1. ScZrIn (P63/mmc), Sn substituting for In, 1 in 12: r²SCAN energy of substitution -0.66 eV
2. molybdenum(VI) tetrachloride oxide (MoOCl4) (I4), substitutional nitrogen on the oxygen site, 1 in 4: rVV10 energy of substitution 4.15 eV